The reaction O-[C10H23Si]* + Hf(NMe2)4 → O-Hf(NMe2)3* + [C10H23Si]NMe2 (Hf(NMe2)4 = tetrakis(dimethylamido)hafnium) at a full inhibitor layer of (dimethylamino)dimethyl(octyl)silane (bound by SiMe2(nOct)(NMe2) + H* → SiC10H23* + C2H7N; 2.8 per nm²) on amorphous SiO2 with 4.1 OH per nm² (1.45 nm² cell) was studied in r2SCAN+rVV10 (remark: not checked against measurements; one patch of a glass that a learned potential made; the slab has a lower form), where its E_TS relative to the separated reactants equals 1.81 eV, its activation barrier relative to the adsorbed state equals 2.83 eV, its ΔE_rxn (separated reactants → adsorbed products) equals 0.99 eV and its reaction energy between isolated reactants and isolated products equals 0.57 eV.